Simulation summary

Crystal, Space group, Case, Theory, Remark, Result
SrY3Pd4, Cm, -, r²SCAN, -, mean distance from Y to its 7 nearest neighbours 3.016 Å; mean distance from Sr to its 7 nearest neighbours 3.092 Å
Ge4SSeTe2, R3m, "neutral interstitial oxygen (O_i), simulation box of 32 atoms", HISS, "doubtful: the cells may differ in a second way, such as a distortion that only some of them made, so their differences needn't come from the stated change", calculated gap between filled and empty levels 0.169 eV
TaSnSe4, C2/m, "sheet, 3 layers", rVV10, -, cleavage energy 0.4 J/m2
Ba2MoWO6, Fm-3m, -, HSE06, doubtful: it includes the strain energy of another functional's geometry, energy of mixing from BaMoO3 and BaWO3 in the Pm-3m structure -116.0 meV/atom
IrAl3, P63/mmc, "palladium on the iridium site (Pd_Ir), Pd doping level: 25%", LDA, -, density of states within about 0.4 eV of the Fermi level 0.270 states/eV per atom
CaMg2MnSe4, Fmmm, -, LDA, -, calculated widest gap near the Fermi level 0.651 eV; calculated gap between filled and empty levels 0.651 eV
Fe13Ir3, P4/mmm, -, r²SCAN, -, transverse speed of sound in a polycrystal 2.931 km/s; elastic Debye temperature 420.6 K
Mg4Au3Cu, R-3m, -, MACE-MPA-0 (machine-learned potential), -, lowest optical phonon at the zone centre (negative if imaginary) 48.72 cm⁻¹